First-principles data

crystal, space group, case, functional, remark, result
GaInAs2, -, "lattice As atom given an initial recoil energy, CuAu-ordered zinc blende structure, bonded to 2 Ga and 2 In, 144-atom cell at 0 K, kicked along [1 -0.15 -0.7], 42° from pointing at a bonded neighbour, on a line that passes 1.1 Å from the As atom 4.2 Å ahead, one trajectory after a recoil of 15.7 eV", r2SCAN molecular dynamics, -, ΔE_pot at 61.71 fs (relative to the pristine crystal) 8.88 eV; ΔE_pot at 89.68 fs (relative to the pristine crystal) 9.12 eV; ΔE_pot at 133.34 fs (relative to the pristine crystal) 11.34 eV; ΔE_pot at 200.84 fs (relative to the pristine crystal) 11.73 eV; ΔE_pot at 304.04 fs (relative to the pristine crystal) 11.72 eV; ΔE_pot at 451.29 fs (relative to the pristine crystal) 10.18 eV
cubic gallium phosphide, "F-43m, no. 216", "lattice Ga atom given an initial recoil energy, bonded to 4 P, 144-atom cell at 0 K, kicked about 3° off [111], 3° from pointing at a bonded neighbour, on a line that passes 0.1 Å from the P atom 2.4 Å ahead, one trajectory after a recoil of 14.3 eV", PBEsol on r2SCAN geometries, not checked against measurements, maximum potential energy along the trajectory relative to the perfect crystal 10.80 eV